Simulation summary

We ran PET-MAD, on structures that it relaxed and DFT didn't on the (11-21) facet of LaIrIn [P-62m] (remark: on the LaIr side of (11−21), nearest to In and Ir) and found that its N2 dissociation final-state energy EFS (adjacent fragments, ML potential energies and geometries) is 0.17 eV.
When the (210) facet of ZrRhGa [Pnma] is calculated with PET-MAD, on structures that it relaxed and DFT didn't (remark: on (210), nearest to Ga and Zr), the N2 dissociation final-state energy EFS (adjacent fragments, ML potential energies and geometries) is -0.47 eV.